Compound	Symmetry	Case	Theory	Remark	Result	observed
HfPtS2Se2	Pm, monoclinic	atomically thin sheet, 1L nanosheet	r²SCAN	doubtful	E_vac − E_CBM 5.2 eV	-
Pd4Ni2Sn2Ge	Pm, monoclinic	-	MACE-MPA-0 (machine-learned potential)	-	E_form -0.4 eV atom⁻¹	-
BiCuSeO	P4/nmm, tetragonal	-	LDA	-	a 3.866 Å; c 8.816 Å	a = 3.921, c = 8.913 Å (298 K)
CaAg	Cmcm	(001) surface, 9.1 Å film	PBEsol	-	density of states within about 0.2 eV of the Fermi energy 0.564 states/eV per atom	-